Computed values

formula; symmetry; case; method; remark; energy of substitution [eV]
delafossite AgInO2; R-3m; Cd substituting for In, 1 in 7; N12; doubtful; 2.5
bridgmanite (MgSiO₃); -; Ge-on-Mg substitution, 1 in 8; r²SCAN+D3(BJ); -; 6.3